Formula; Space group; System; Method; Distance from the Ge atom to its nearest neighbour, Te (charge -2) [Å]; Displacement of the Ge atom from the lattice site (charge -2) [Å]
2H-molybdenum ditelluride; P63/mmc, hexagonal; Ge replacing Mo (GeMo); DD-RSH-CAM; 2.68; 0.87